## SrPb2MnCl8 [P2/m, monoclinic]
r2SCAN+U+rVV10 shifted to the HSE06 gap results
E_onset (direct absorption, α = 1/μm): 4.67 eV
computed optical absorption onset relative to E_g: 0.20 eV
E_onset (direct absorption, α = 10/μm): 5.06 eV
direct optical absorption coefficient α at λ = 589 nm: 0.00 per μm
η_max of an ideal 0.5 μm thick solar cell (direct transitions only): 0.0 %

## Sr4SbSe2 [Cmcm, orthorhombic]
r2SCAN+rVV10 results
computed band-gap energy: 0.00 eV

## Ta5Nb6Rh [Cmmm, orthorhombic]
r2SCAN meta-GGA results
unscreened free-electron (Drude) plasma energy: 5.62 eV
unscreened plasma energy (minimum over polarisation directions): 4.71 eV
lowest plasmon excitation energy: 13.90 eV
localized surface plasmon resonance quality factor −ε_1/ε_2 at 633 nm: 0.36
fraction of incident sunlight absorbed by an opaque specimen: 31 %
luminous transmittance of a 10 nm thick film: 19 %

## Ba2PdAu7 [P-4m2, tetragonal]
r2SCAN meta-GGA results
Ba 5p electron count per atom (filled states): 6.0
normalized first moment of the occupied Ba 5p projected density of states about E_F: -13.55 eV
Pd 4d electron count per atom (filled states): 9.6
normalized first moment of the occupied Pd 4d projected density of states about E_F: -1.97 eV
Au 5d electron count per atom (filled states): 9.8
normalized first moment of the occupied Au 5d projected density of states about E_F: -4.17 eV

## Ag2NiNpO6 [R-3, rhombohedral]
r2SCAN+U results
silver electric field gradient (V_zz): 4.85 ×10²¹ V/m²
η of the EFG at Ag: 0.00
nickel electric field gradient (V_zz): 0.12 ×10²¹ V/m²
η of the EFG at Ni: 0.00
absolute value of the nuclear quadrupole coupling constant of nickel: 0.456 MHz
highest nuclear quadrupole resonance frequency of nickel: 0.228 MHz

## AgMg2AlTe4 [I-42m]
HSE06 hybrid DFT results
computed band-gap energy: 2.68 eV

## Ti2Co3Ge [P63/mmc, hexagonal]
r2SCAN meta-GGA results
perceptual lightness L*: 81
a* coordinate in CIELAB color space: 0.00
CIELAB b*: -2
CIELAB chroma: 2

## HfOsGe [P-62m]
r2SCAN meta-GGA results
volume-normalised absorption cross-section of a small spherical particle in water over 400–700 nm: 9.8 μm²/μm³
volume-normalised absorption cross-section of a small spherical particle in water over 700–1350 nm: 6.0 μm²/μm³